How well do first-principles methods describe K3InP2 (Ibam)?

### Density
| source | value | notes |
|---|---|---|
| HSEsol | 2.65 g/cm³ | calculated |
| r2SCAN+rVV10 | 2.64 g/cm³ | calculated |
| r2SCAN meta-GGA | 2.58 g/cm³ | calculated |
| HSE06 hybrid DFT | 2.57 g/cm³ | calculated |
| lab | 2.58 g/cm³ | orthorhombic, X-ray density |